Task: estimate the r2SCAN+rVV10 result for the (10-10) surface of wurtzite (P63mc) GaN (bare, lowest termination found) (remark: not checked against measurements).
Answer: surface energy 2.10 J/m²

Q: What does harmonic transition-state theory on r2SCAN+rVV10//rev-vdW-DF2 give for the reaction Pt(MeCp)(CH3)2* → Pt(MeCp)(CH3)* + CH3* on Si-terminated PtSi(011) (axes b < a < c) (remark: the same calculation in rev-vdW-DF2 missed its lab check on barriers)?
A: The log10 of the forward rate constant in s⁻¹ (200 °C) is 6.7, the log10 of the forward rate constant in s⁻¹ (300 °C) is 7.8, the log10 of the forward rate constant in s⁻¹ (400 °C) is 8.5 and the log10 of the backward rate constant in s⁻¹ (300 °C, per site at unit coverages) is -4.2.